Calculated properties

formula; symmetry; case; theory; remark; result
HZO (HfZrO4); Pc, monoclinic; Sc–W complex (Sc_Hf–W_Hf), polar orthorhombic phase, Hf and Zr in alternate (001) planes, charge 0, spin 1/2, about C1 symmetry, nucleus: O with 1 W at 1.94 Å, 1 Hf at 2.23 Å and 1 Zr at 2.23 Å, 1.94 Å from the atom with the most spin; DD-PBE0 on HSE06 geometries; -; "a_iso(¹⁷O) 0.23 MHz; A_dip(¹⁷O) (A∥ = A_iso + 2A_dip) -9.07 MHz; eQV_zz/h at the ¹⁷O nucleus 3.89 MHz; ∫(ρ↑ − ρ↓) dV over the atom's Voronoi cell 0.060 electrons"
Ru2Al3; I4/mmm, tetragonal; vacancy-mediated Co diffusion, replacing aluminum, with an aluminum-site vacancy as its partner; DFT-r2SCAN; "not checked against measurements; an upper bound; activation energies built on it missed their lab check"; "in-plane migration barrier, (001) plane 1.04 eV; upper limit on the migration energy for diffusion in all three dimensions 3.06 eV; E_saddle,max (solute hops) − E_min (solute–vacancy pair) 0.64 eV"
α-germanium; -; C–F complex (C_Ge–F_i), at the measured lattice, charge +1, Cs symmetry, local vibrational mode: the 3rd highest of 4, mainly a stretch of Ge-F; DFT-r2SCAN; -; "proportion of the vibrational mode's kinetic energy localised on the fluorine of the defect 0.76; proportion of the vibrational mode's kinetic energy localised on the carbon of the defect 0.14; fraction of the mode's kinetic energy on a Ge atom 1.87 Å from the defect's F atom 0.08; angle between ⟨111⟩ and the displacement of the defect F atom 4 °"
bixbyite indium oxide; Ia-3, cubic; Zn–H complex (Zn_In–H_i), 6-fold O-coordinated In site, mean distance 2.19 Å, total magnetic moment 1 μB for q = +1 and 0 μB for q = 0, metastable configuration for q = 0; DFT-HSE06; such barriers missed their lab check, and real ones can be far lower; classical electron trapping barrier from configuration-coordinate potential energy curves, defect charge +1 before capture 0.17 eV